α-alumina, aluminum self-interstitial, q = +3 | r2SCAN (remark: such values missed their lab check) | initial-state O 1s binding-energy shift from the perfect crystal (mean over 6 atoms 1.9 Å from the defect's centre) 2.08 eV | initial-state O 1s binding-energy shift from the perfect crystal (one atom 3.3 Å from the defect's centre) 1.22 eV